Simulation summary

Compound & Space group & System & Method & Remark & Result \\
\hline
alpha-quartz SiO2 & P3221 & S on O's site next to Zr on Si's site, charge +3, spin 1/2, about C1 symmetry, nucleus: O with 1 S at 1.58 Å and 1 Si at 1.74 Å, 1.58 Å from the atom with the most spin & DD-PBE0 on HSE06 geometries & - & isotropic ¹⁷O hyperfine coupling a -27.2 MHz; axial ¹⁷O hyperfine coupling b (A∥ = a + 2b) -29.7 MHz; quadrupole coupling eQVzz/h of ¹⁷O -10.0 MHz; net spin on the atom (in its Voronoi cell) 0.159 electrons \\
in-plane Ni diffusion at the Rh(111)/TiN(111) coincidence interface (Ti-terminated TiN) & - & 16:13 supercell match, relative rotation 13.9°, with the strain (-0.4% and -0.4%) applied to TiN & RPBE & the same calculation in r2SCAN missed its lab check; an idealized interface; metastable, as the host can rebuild around the defect & energy of the pair of substitutional Ni and a vacancy on Rh sites above the most stable state of Ni there 1.37 eV \\
initially bare Mo(100), then modified (added F: 5.1 per nm²) & - & recoil ejection of Mo from the surface, kick along the outward normal to the Mo atom, which has 9 Mo-Mo and 1 Mo-F bonds to the surface and lies 1.48 Å below the highest atom, 0.79 nm² cell at 0 K, one trajectory after a recoil of 7.082 eV & r²SCAN molecular dynamics & - & greatest force pulling the Mo back 4.86 eV/Å; rise of the Mo at the greatest force 0.55 Å; angle of its flight from the normal (as the Mo comes clear) 12 degrees; kinetic energy of its lateral motion (as the Mo comes clear) 0.01 eV; kinetic energy of the slab (as the Mo comes clear) 0.68 eV; largest displacement in the slab (as the Mo comes clear) 1.46 Å \\
Pd_4 on bare Si(100)-p(2×2) featuring buckled surface dimers, no passivation & - & unreacted on the surface & PBEsol & the same calculation in r2SCAN+rVV10 missed its lab check; an atom lies within the surface; rests on an intact structure that is metastable against reacting with the surface; the flat form isn't level & energy of the heaped or upright form less the flat-lying form 0.80 eV \\
near-interface Ge dangling bond with two Si and one Ge back-bonds at SiO$_{2}$ on strain-relaxed Si$_{0.25}$Ge$_{0.75}$(001) & - & 0.9 Å into the Si0.25Ge0.75 from interface 1, total charge 0, reaction: Ge• + HF → Ge-F + H & r2SCAN & one path at one site in one model; the released atom ends up bonded, not free; an end point may not be fully relaxed; not checked against measurements & forward barrier 1.19 eV \\
atomic N adsorbed on Ru/Si-terminated CsCl-type RuSi(110) precovered with 14.4 Si per nm² & - & cell cross-section 0.97 nm^2 & RPBE//rev-vdW-DF2 & the same calculation in rev-vdW-DF2 missed its lab check on clean surfaces; the surface itself rearranges & formation energy (against NH3(g) and H2(g)) 0.12 eV; change in adsorption energy from the clean surface (positive if weaker) -1.12 eV \\
ethanol on the clean Ru(10$\bar{1}$0) surface & - & adsorbed without dissociation, 1.09/nm² & rev-vdW-DF2 & - & shortest bond from adsorbate O to surface Ru 2.22 Å \\
amorphous Ta$_{2}$O$_{5}$ surface at a coverage of 4.7 OH per nm² & - & N atom (in C4H14N2OZr; bonded to H, 2 C and Zr; donating an H bond to O) of the adsorbed product of the step O-Zr(NMe2)3* + H2O → O-Zr(NMe2)2(OH)* + HNMe2 (earlier: Zr(NMe2)4 binds at O-H and loses NMe2 as HNMe2), 0.79 nm⁻² coverage & PBEsol ΔSCF on r²SCAN+rVV10 geometries & its lab check passed, but had no case like this; one small patch, and a learned potential made the glass; the surface is metastable, as it has a lower form; one NMe2 had taken a further hydrogen beforehand, which the equation doesn't show; the product may have lower forms & core-level N 1s binding energy (from the vacuum level of the adsorbate-free surface, calibrated to one measured line) 404.76 eV \\